Zn 4-atom cluster on dimerized Si(100)-(2×1) carrying a single H on every dimer atom, lowest-energy 3D or upright configuration by r2SCAN+rVV10 => shortest Zn-Zn distance within the cluster 2.60 Å, shortest distance to a surface H atom 2.62 Å, net Bader charge on the cluster 0.32 e, net Hirshfeld spin moment on the cluster 0.0 μB, adhesion energy against the free cluster frozen in this shape (positive if bound) 1.24 eV